Computed values

1. cubic Ag1 Sn2 (#225), on the lattice of IrSn2: revPBE (remark: without LO-TO splitting) top zone-centre optical mode 162 cm⁻¹
2. Au4AgIn2Sn (Pmm2): PET-OMat-S (machine-learned potential) (remark: without LO-TO splitting) top zone-centre optical mode 134 cm⁻¹